crystal & space group & case & measured & functional & remark & result \\
\hline
MnZn3 & Pm-3m & - & a = 3.85 Å (L1_2, alpha, stable below 320 C) & DFT (PBEsol) & not the ground state & calculated density 7.996 g cm⁻³; average nearest-neighbor distance 2.642 Å; unit-cell edge length a 3.736 Å; mean distance d$_{avg}$ of the 12 nearest atoms from the Mn site 2.642 Å \\
hafnium trisulfide & - & sheet & - & DFT-LDA & - & conduction band minimum below the vacuum level 5.14 eV \\
orthorhombic dinickel germanide & - & - & - & DFT (PBE) & - & cell volume per atom 12.0 Å³/atom \\
HfO$_{5}$W & Pmn2$_{1}$, no. 31 & -3.6% strain along [100], no Poisson relaxation & - & HSE06@PBE & - & calculated smallest valence-to-conduction band gap at the same k-point 2.647 eV \\